{"compound": "CsPbF3", "space_group": "Amm2", "method": "hybrid DFT (HSE06)", "calculated direct band gap [eV]": 4.37}
{"compound": "TlLaSe2", "space_group": "R-3m", "method": "hybrid DFT (HSE06)", "calculated direct band gap [eV]": 2.68}